Simulation summary

We ran hybrid DFT (HSE06) on AlMn2Si (space group #139) (remark: doubtful: it includes the strain energy of another functional's geometry) and found that its formation energy is 0.0 eV/atom.